DFT results

formula & case & functional & N–H bond length for the most positively charged H [angstrom] & zero-point vibrational energy [kJ mol⁻¹] & CN of Cu \\
\hline
Cu(C2H8N2)3²⁺ (aq) & octahedral, doublet, ligand bound by 6 amine N; ligand, in any protonation state: ethylenediamine & B3LYP-D4/C-PCM with no outer waters & 1.022 & 901.7 & 6 \\